{"compound": "Z-phase NbCrN(100)", "system": "6.0 Å thin film", "method": "PBEsol", "mean distance to the nearest neighbour [Å]": 1.990, "distance between the film's outermost nuclei [Å]": 4.609, "shortest distance between two atoms [Å]": 1.905}
{"compound": "InGaN₂(010)", "space_group": "Pmc2₁", "system": "5.9 Å thin film", "method": "PBE", "mean distance to the nearest neighbour [Å]": 1.976, "distance between the film's outermost nuclei [Å]": 3.793, "shortest distance between two atoms [Å]": 1.937}
{"compound": "C15 HfZn2", "space_group": "Fd-3m", "system": "neutral Zn vacancy, 24-atom cell", "method": "r²SCAN", "density of states within about 0.4 eV of the Fermi level [states/eV per atom]": 0.896}
{"compound": "zincblende BN(110)", "system": "9.0 Å thin film", "method": "PBE", "ionization energy [eV]": 6.65}